Computed values

Q: What does AM05 give for VPt3 (P63/mmc)?
A: The electronic density of states near the Fermi level (within about 0.2 eV) is 1.138 states/eV per atom, the spin polarization near E_F is 14.36 % and the largest single-site spin moment (m_max) is 0.528 μ_B.
In the lab, VPt3 (phase not stated) shows an ordered moment of 1 μB (for V, 1.7 K, atomically ordered).

Q: What does r2SCAN give for a film, in (100) orientation, of Ag3Au2 (~10 Å thick, outermost Ag replaced by Zn)?
A: The electronic density of states near the Fermi level (within about 0.2 eV) is 0.302 states/eV per atom.